compound & space group & functional & remark & density of states N(E) averaged over approximately E$_F$ ± 0.2 eV [states/eV per atom] \\
\hline
ordered Si$_{0.5}$Ge$_{0.5}$ & P6$_3$/mmc & PBEsol & doubtful & 0.351 \\